[HSE06] Ba4 Nb2 O9 in No. 150: magnetic moment = 0.00 μB per atom
[derived from AMSET without the carriers' screening of phonons (r2SCAN's bands fitted to HSE06's, with spin-orbit coupling), and from the phonons' Boltzmann equation (r2SCAN)] trirutile MgSb2O6: peak figure of merit with electrons at 900 K for the lattice scaled from 300 K = 0.0239
[DD-RSH-CAM with spin-orbit coupling] Ca1 Hg1 S4 Zn2 in No. 121: calculated excess of the least direct gap over the band gap by DD-RSH-CAM = 0.00 eV
[r2SCANh] Be2 La2 O5 in No. 15: electronic permittivity = 4.05, lowest optical vibration at Γ = 58 cm⁻¹, highest vibration at Γ, with the longitudinal shift = 921 cm⁻¹
[G0W0 from r2SCAN, with spin-orbit coupling where it matters, at 300 K] Ag2 O3 Si1 in No. 19: density-of-states mass of the electrons by G0W0 = 0.47 mₑ
[r2SCAN with independent particles and HSE06's gap, where absorption reaches 1 per μm] Sb2 Se3 in No. 62: photon energy at which absorption reaches 1 per μm = 1.41 eV
[Boltzmann equation in the hybrid HSE06] Mn1 O6 Sb1 Sr2 in No. 87, temperature: 300 (remark: without scattering by spins): mean lattice thermal conductivity at 300 K by the Boltzmann equation in HSE06 = 3.73 W/(m K), lattice thermal conductivity in its worst direction at 300 K by the Boltzmann equation in HSE06 = 3.21 W/(m K), ratio of the best direction's lattice thermal conductivity to the worst's at 300 K by the Boltzmann equation in HSE06 = 1.24
[r2SCAN] Mo1 V5 in No. 164: shear modulus = 58 GPa, Young's modulus = 156 GPa
[r2SCAN] MgBeTe2 in I-42d: density = 4.32 g/cm³, energy above competing phases = 39 meV/atom, cohesive energy = 3.24 eV/atom
[r2SCAN+rVV10] As1 Ge1 Se1 in No. 52: lowest optical vibration at Γ = 26 cm⁻¹, highest vibration at Γ, with the longitudinal shift = 323 cm⁻¹, mean frequency of the polar vibrations = 75 cm⁻¹
[HSE06] Gd3 O6 Y1 in No. 148 (remark: without scattering by spins): lattice thermal conductivity along a at 300 K by the Boltzmann equation in HSE06 = 9.87 W/(m K), lattice thermal conductivity along b at 300 K by the Boltzmann equation in HSE06 = 9.87 W/(m K), lattice thermal conductivity along c at 300 K by the Boltzmann equation in HSE06 = 9.00 W/(m K), mean lattice thermal conductivity with one isotope of each element at 300 K by the Boltzmann equation in HSE06 = 9.63 W/(m K), lattice thermal conductivity in its best direction at 300 K by the Boltzmann equation in HSE06 = 9.87 W/(m K)
[r2SCAN+rVV10] Cs1 P3 Zn4 in No. 123: lattice thermal conductivity along a at 300 K by the Boltzmann equation in r2SCAN = 3.01 W/(m K), lattice thermal conductivity along b at 300 K by the Boltzmann equation in r2SCAN = 3.01 W/(m K), lattice thermal conductivity along c at 300 K by the Boltzmann equation in r2SCAN = 1.29 W/(m K), free path beyond which half of the heat is carried at 300 K by the Boltzmann equation in r2SCAN = 15.8 nm, mean lattice thermal conductivity with one isotope of each element at 300 K by the Boltzmann equation in r2SCAN = 2.46 W/(m K), share of the heat-carrying phonons' scattering that is by four-phonon collisions at 300 K by the Boltzmann equation in r2SCAN = 13.6 %
[r2SCAN+U] Li1 Nb1 Ni1 O4 in No. 91: magnetic moment = 0.00 μB per atom
[r2SCAN] Co1 La1 N3 in No. 12, temperature: 900, carriers: electrons, doping: 19: mobility of electrons at 900 K by AMSET along the second-best axis = 1 cm²/(V s), share of polar phonons in the pure crystal's scattering of electrons at 900 K = 95 %, rate at which polar phonons scatter electrons in the pure crystal at 900 K = 429.9 per ps, mobility with 10¹⁹ electrons per cm³ at 900 K by AMSET = 1 cm²/(V s), conductivity with 10¹⁹ electrons per cm³ at 900 K by AMSET = 2 S/cm, peak power factor with electrons at 900 K by AMSET along the best axis = 9.0 μW/(cm K²)
[the Boltzmann equation for a metal (on r2SCAN's electron-phonon coupling, with PBEsol's spin-orbit correction)] Ge1 La5 Te4 in No. 87: mean free path of electrons at 300 K in r2SCAN, with any correction for spin-orbit coupling = 7.2 nm, phonon-limited resistivity at 300 K = 29.03 μΩ cm, resistivity at 300 K of a square wire 8 nm wide in r2SCAN, with any correction for spin-orbit coupling = 42.0 μΩ cm, Drude lifetime of the electrons at 300 K in r2SCAN, with any correction for spin-orbit coupling = 11.5 fs, ratio of the highest to the lowest resistivity by direction in r2SCAN, with any correction for spin-orbit coupling = 1.16, phonon-limited resistivity at 300 K along the best direction in r2SCAN, with any correction for spin-orbit coupling = 26.31 μΩ cm
[Ziman's formula (on r2SCAN's electron-phonon coupling, with PBEsol's spin-orbit correction)] YIrAl in Pnma: rise of the phonon-limited resistivity with temperature at 300 K in r2SCAN, with any correction for spin-orbit coupling = 0.358 % per K